crystal	symmetry	method	result
K3La3CeSe8	#166	hybrid DFT (HSE06)	calculated Eg (direct) 2.25 eV; calculated band gap with SOC 1.97 eV; calculated lowest direct bandgap including spin-orbit interaction 2.05 eV
Cs3Mn4P12O36	#8	hybrid DFT (HSE06)	calculated Eg (direct) 1.53 eV